Computed values

Compound & Space group & System & Functional & Remark & Result \\
\hline
rhombohedral GST-124 & R3m & vanadium atom occupying a Sb lattice site (site 2 of 2), 1 in 8 & r2SCAN+rVV10 & doubtful: the moment doesn't fit the electron count, so bands are partly filled on this k-mesh & total spin moment per cell 2.223 Bohr magnetons; largest atomic spin magnetic moment 2.549 Bohr magnetons \\
Al5P3AsSb & R3m & Te substituting for P (site 2 of 3), 1 in 12 & SOGGA & doubtful & total spin moment per cell 0.334 Bohr magnetons; largest atomic spin magnetic moment 0.005 Bohr magnetons \\
trigonal AlInAsSb & P3m1 & In_As (q = 0), 36-atom cell & r²SCAN & doubtful & total spin moment per cell 0.250 Bohr magnetons; largest atomic spin magnetic moment 0.025 Bohr magnetons \\
cubic perovskite strontium ferrate(IV) & Pm-3m & N_O, 1 in 24 & HSE & - & total spin moment per cell 32.09 Bohr magnetons; largest atomic spin magnetic moment 3.611 Bohr magnetons \\
NaAuO2 & Cmcm & Ni substituting for Au, 1 in 8 & PBEsol+U & - & total spin moment per cell 0.999 Bohr magnetons; largest atomic spin magnetic moment 0.940 Bohr magnetons \\
rhombohedral Al₄ZnMgO₈ & R3m & V_Mg (q = 0), 56-atom cell & PBEsol+SOC & - & total spin moment per cell 2 Bohr magnetons; largest atomic spin magnetic moment 0.291 Bohr magnetons; largest orbital moment magnitude on any atom 0.005 Bohr magnetons \\
rhombohedral NiBa₃O₄ & R-3c & Rb_Ba, 1 in 12 & GGA-PBEsol & - & total spin moment per cell 9 Bohr magnetons; largest atomic spin magnetic moment 1.354 Bohr magnetons \\
tetragonal GaCd₂NaO₄ & I-42m & V_Na (q = 0), 40-atom cell & r²SCAN & - & total spin moment per cell 0.926 Bohr magnetons; largest atomic spin magnetic moment 0.089 Bohr magnetons \\